DFT results

SevenNet-0 (machine-learned potential) predicts that LiFeBr2I2 in C2 (-1.5% biaxial strain in the (001) plane) has a strain energy of 0.800 meV per atom and a mean in-plane stress σ_∥ (positive = tensile) of -0.221 GPa.